B2 HfRu (space group Pm3̄m), (210) surface plane
functional: DFT (r2SCAN)
surface energy per unit area: 2.77 J m⁻²

LaAuSb2 (space group P4/nmm), (102) surface
functional: r²SCAN+rVV10
surface energy per unit area: 0.89 J m⁻²

Sc2RuCu (space group P4/mmm), (001) surface
functional: r²SCAN+rVV10
surface energy per unit area: 1.65 J m⁻²

Pt₂InSe₃ (space group P3̄m1), (0001) surface plane
functional: DFT (r2SCAN)
surface energy per unit area: 0.16 J m⁻²

CaZn₂As₂ (space group P3̄m1), (0001) surface plane
functional: r²SCAN+rVV10
surface energy per unit area: 0.67 J m⁻²

HfRh (space group Pm3̄m), (211) surface plane
functional: DFT (r2SCAN)
surface energy per unit area: 1.76 J m⁻²

BiSc₇In₈Se₁₆ (space group C2/m), (100) surface plane
functional: DFT (r2SCAN)
surface energy per unit area: 0.34 J m⁻²

BaNi₂Ge₂ (space group I4/mmm), (001) surface plane, nonmagnetic calculation
functional: DFT (r2SCAN)
surface energy per unit area: 0.81 J m⁻²

LiSr3TaO6 (space group R-3c), (01-12) surface
functional: DFT (r2SCAN)
remark: may be polar
surface energy per unit area: 1.93 J m⁻²

TbNb₂Al₄ (space group I4/mmm), (101) surface plane
functional: DFT (r2SCAN)
surface energy per unit area: 1.84 J m⁻²

YCoO₃ (space group Pnma), (001) surface plane, nonmagnetic calculation
functional: DFT (r2SCAN)
surface energy per unit area: 1.80 J m⁻²

Sc₃SiTe₂ (space group P3̄m1), (011̄2) surface plane
functional: r²SCAN+rVV10
surface energy per unit area: 0.75 J m⁻²